Crystal	Space group	Functional	Electron work function [eV]
MgGaAl(100) surface	Pnma, #62	r2SCAN meta-GGA	3.52
WOs$_3$Ir$_3$(21$\bar{3}$0) surface	P6$_3$/m, #176	r2SCAN meta-GGA	5.11